Task: estimate the GGA-PBEsol result for diffusion of the pair of substitutional As and a vacancy on Si sites along the (103)[010] symmetric tilt grain boundary in C11b WSi2 (remark: not checked against measurements).
Answer: E_m along [010] 1.63 eV, E_m along [-301] 2.10 eV, excess migration barrier over bulk for the easiest direction 0.64 eV and migration barrier in the easiest direction minus the bulk's, plus the segregation energy -0.47 eV

Task: estimate the rev-vdW-DF2 result for Cu(P(CH3)3)(acac) adsorbed on Al-terminated θ-CuAl2(001) precovered with 2.7 CH3CH(CH2)CH3 per nm² (1.83 nm² cell, acac: acetylacetonate) (remark: the surface itself rearranges; a bond is so stretched that an adsorbate may be little more than its pieces; the layer rearranges into a higher form than its reference, and a lower one may exist; an adsorbed state may be short-lived; it may split as it lands; the search may have missed a lower arrangement of the layer).
Answer: Bader charge on the adsorbate (net) -2.86 e, Δφ on adsorption -0.59 eV and harmonic ν_max of the adsorbate 3081 cm⁻¹

Q: What does transition-state theory on r2SCAN+rVV10 give for a single Fe adatom at a close-packed step on the Mo(110) surface (remark: this method missed its lab check on barriers; the slab's magnetism may be an artefact; the prefactor is assumed, and may be tenfold off)?
A: The single-path rate of adatom descent at the step via atomic exchange at 25 °C is 0.00016 s⁻¹, the single-path rate of adatom descent at the step via atomic exchange at 100 °C is 0.27 s⁻¹, the single-path rate of adatom descent at the step via atomic exchange at 250 °C is 1300 s⁻¹ and the single-path rate of adatom descent at the step via atomic exchange at 400 °C is 140000 s⁻¹.

Q: What does r²SCAN give for interstitial Na in amorphous NbN (starting positions at the largest voids, after relaxation, mean over sites) (remark: this method missed its lab check; a learned potential made the glass; the glass settled further at some sites; single hops understate the barrier to diffusion)?
A: The minimum migration energy for one hop is 1.76 eV.

Task: estimate the r²SCAN result for an O atom (bonded to 3 In; 3.38 Å from the defect) at interstitial H (charge -1; as H on metal; nearest metals In at 1.8 Å, In at 2.1 Å, Zn at 3.0 Å, In at 3.1 Å and In at 3.4 Å) in amorphous In-Ga-Zn oxide (In:Ga:Zn = 4:1:1) (remark: such values missed their lab check; a learned potential made the glass; usually not the lowest form at this charge).
Answer: C_Q(¹⁷O) 4.38 MHz and quadrupole asymmetry parameter η 0.17

Q: What does r2SCAN ΔSCF on r2SCAN+rVV10 geometries give for a surface Ir atom (bonded to 9 Ir, and to Zr of the adsorbate; level with the adsorbate-free surface's top heavy atom; one of 2 alike) beside intact adsorbed Zr(NEtMe)4 on bare Ir(111) surface (adsorbed at an areal density of 0.63/nm²) (remark: its lab check passed, but had no case like this)?
A: The binding energy of the Ir 4f7/2 photoemission line (zero at the Fermi level, calibrated using one measured line) is 60.27 eV, the XPS chemical shift of Ir 4f7/2 from the substrate component is -0.54 eV, the initial-state contribution to the substrate-referenced iridium 4f7/2 binding-energy shift is -0.64 eV and the core-hole screening contribution to the Ir 4f7/2 BE shift relative to the substrate signal is 0.10 eV.

Task: estimate the HSE06 ΔSCF on r2SCAN+rVV10 geometries result for a surface O atom (bonded to 3 Zn, and to Mo of the adsorbate; 0.1 Å above the adsorbate-free surface's top heavy atom) beside intact adsorbed MoO2Cl2 on bare w-ZnO(10-10) (adsorbed at an areal density of 0.75/nm²) (remark: its lab check passed, but had no case like this; partly dissociated, with a bond stretched by over 18%; at best metastable, as a reacted form is lower).
Answer: E_B(O 1s) (adsorbate-free surface E_vac = 0, calibrated to one experimental line) 536.45 eV and XPS chemical shift of O 1s from the substrate component 1.07 eV

Q: What does HSE06 ΔSCF on r2SCAN+rVV10 geometries give for an O atom (in a molecule with no bond to the surface; bonded to C and Si; accepting 2 H bonds from O) of intact adsorbed SiMe3(OEt) on OH/H-terminated Si(100)-(2×1) (one of each per dimer, all OH on the same side of the dimer row) (adsorbed at an areal density of 0.85/nm²) (remark: not checked against measurements; the surface is metastable, as it has a lower form)?
A: The core-level O 1s binding-energy shift (relative to O bonded to C and Si in gaseous SiMe3(OEt)) is 0.15 eV.

Task: estimate the r2SCAN on HSE06 geometries result for iridium replacing gallium in gallium arsenide (GaAs) (charge +1, spin 1/2, about C3v symmetry, nucleus: Ga with 4 As at 2.45 to 2.46 Å, 7.97 Å from the atom with the most spin, mean of 3 alike) (remark: sensitive to the k-mesh; rough, as it's sensitive to the k-mesh; the isotropic part lacks core polarization; in a test radical the isotropic part was over 25% off the all-electron value).
Answer: isotropic hyperfine parameter a(⁶⁹Ga) 25.8 MHz and ⁶⁹Ga anisotropic hyperfine parameter b (A∥ = a + 2b) 1.33 MHz

Q: What does r2SCAN on HSE06 geometries give for a defect pair of niobium replacing zirconium and strontium replacing zirconium in baddeleyite (zirconia) (charge state 0, total spin 1/2, approximate point group C1) (remark: this charge is never the stable one)?
A: The integrated spin density summed over all Nb sites is 0.00 electrons, the integrated spin density summed over all O sites is 1.01 electrons, the integrated spin density summed over all Sr sites is 0.02 electrons and the integrated spin density summed over all Zr sites is -0.03 electrons.

Task: estimate the ωB97M-V//r2SCAN+rVV10 result for the ligand transfer F* + AlCl(CH3)2 → Cl* + AlF(CH3)2, which hands Cl to the added Zn atom (originally bonded to 5 F) on ZnF₂(110) with a single ZnF₂ unit added (lateral cell area of 1.65 nm²) (remark: r2SCAN+rVV10 missed its lab check on barriers; a higher saddle may lie on the way; the product has a lower form).
Answer: overall barrier including desorption (largest rise from any state to a later one) 2.13 eV

Task: estimate the r2SCAN+rVV10 on rescaled r2SCAN geometries result for an interstitial bromine atom in ruthenium monosilicide (RuSi) (Pm-3m, cubic) (lowest-energy site, Br referenced to gas-phase Br₂) (remark: not checked against measurements; the small cell strains the interstitial, raising its energy).
Answer: dissolution energy neglecting zero-point vibrations 10.83 eV and solution energy E_sol with r²SCAN ZPE 10.87 eV